C14H8Cd3N10S6 [P-1] by r²SCAN+rVV10 -> conduction-band effective mass 30.00 mₑ
Ca2CeO4 [Pbam] by r2SCAN -> conduction-band effective mass 26.00 mₑ
Na4V2O7 [C2/m, No. 12] by r2SCAN -> conduction-band effective mass 5.70 mₑ
Cs2PbCl6 [Fm-3m, No. 225] by r²SCAN+rVV10 -> conduction-band effective mass 0.50 mₑ